Calculated properties

crystal; symmetry; case; method; relaxation volume Ω_rel of an interstitial silver atom [Å³]; change in total magnetic moment of the cell on adding one Ag atom [Bohr magnetons]
MgHg4Te5; I-4m2, #119; Ag interstitial defect (Ag_i); r²SCAN+rVV10; 22.1; 0.00
MgHg2Cd2Te5; I-4m2, #119; Ag interstitial defect (Ag_i); r²SCAN+rVV10; 25.0; 0.00